When Mn7Sb10O18Br8 (space group P-1) is calculated with HSE06, the calculated energy gap is 3.07 eV.
When LiBiCu$_{2}$F$_{8}$ (space group I422) is calculated with HSE06, the calculated energy gap is 4.83 eV.